## Ti2CuAl5 (space group Cmmm)
r2SCAN results
resistivity at 300 K: 9.5 μΩ cm

## chloromagnesite (MgCl2)
rev-vdW-DF2 results
remark: without LO-TO splitting
highest zone-center phonon frequency: 343 cm⁻¹